Compound, Symmetry, Functional, Remark, Bulk modulus [GPa]
intermetallic BaLa₃, "P4/mmm, No. 123", PET-OMAD-S (machine-learned potential), doubtful: it relaxed to a cell whose proportions differ from the given one's by over 8%, 16